Computed values

## In2HfSiO7 (No. 8), Ge substituting for In (Ge_In), sublattice concentration 1/6
DFT-r2SCAN results
a-axis length: 6.601 Å
unit cell dimension b: 8.662 Å
unit cell dimension c: 5.215 Å
average distance from the dopant site to its 6 nearest neighbors: 2.044 Å
atomic volume change ΔΩ/Ω0: -1.907 %

## La2PdCuGe2 (No. 187), Si substituting for Ge (Si_Ge) (next to 3 Pd), 5.56% Si substitution
DFT-r2SCAN results
a-axis length: 4.308 Å
unit cell dimension c: 8.457 Å
average distance from the dopant site to its 3 nearest neighbors: 2.414 Å
atomic volume change ΔΩ/Ω0: -0.140 %

## thortveitite-type Sc2Ge2O7, W substituting for Sc (W_Sc), sublattice concentration 1/8
DFT-HSE06 results
a-axis length: 6.533 Å
unit cell dimension b: 8.708 Å
unit cell dimension c: 4.920 Å
average distance from the dopant site to its 6 nearest neighbors: 2.120 Å
atomic volume change ΔΩ/Ω0: -0.145 %

## NbMoN2 (P63/mmc)
DFT-r2SCAN results
a-axis length: 2.904 Å
unit cell dimension c: 11.44 Å